AgCuO [Cmme] | HSE | computed largest E$_g$ near the Fermi energy 1.510 eV | computed HOMO-LUMO gap 1.510 eV